CdCoO2 in R-3m, No. 166, (11-20) plane strained biaxially by -3.6% by GGA-PBEsol => calculated band gap E_g 0.00 eV